r²SCAN run on InAl2As2Sb (space group P3m1), neutral Sb vacancy (next to 4 In), 48-atom cell (remark: doubtful) finished: total magnetization of the cell = 0.330 μB, maximum local spin moment = 0.021 μB